First-principles data

Crystal & Symmetry & Theory & Remark & Piezoelectric tensor component e$_{15}$ [C m⁻²] & Piezoelectric tensor component e$_{24}$ [C m⁻²] & Piezoelectric tensor component e$_{31}$ [C m⁻²] & Piezoelectric tensor component e$_{32}$ [C m⁻²] & Piezoelectric tensor component e$_{33}$ [C m⁻²] \\
\hline
MoO$_2$Cl$_2$·H$_2$O & #31 & r2SCAN+rVV10 and r2SCAN & signs depend on the cell's orientation & 0.30 & 0.16 & 0.03 & -0.19 & 0.47 \\